Computed values

1. amorphous Hf73Y27 oxide: r2SCAN+rVV10 (remark: a learned potential made the glass; this method failed its lab check; its conductivities tend to be low) thermal conductivity at 600 K from Allen-Feldman theory 0.976 W/m-K